compound  space group  experiment  method  calculated maximum gap around the Fermi energy [eV]  calculated highest occupied to lowest unoccupied eigenvalue gap [eV]
1T-PtS$_2$  P-3m1, #164  band gap 0.95 eV  r²SCAN+rVV10  0.775  0.775